First-principles data

Zn4TiO5 (Pmn21); r2SCAN+U; formation energy per atom: -2.0 eV atom⁻¹
AgAuRu2Se5 (Cm); r2SCAN+rVV10; formation energy per atom: -0.2 eV atom⁻¹
Mn4GaGe (manganese gallium germanide) (P4/nmm); r²SCAN; formation energy per atom: -0.2 eV atom⁻¹
SbSiTe4 (P-1); r2SCAN+rVV10; formation energy per atom: -0.1 eV atom⁻¹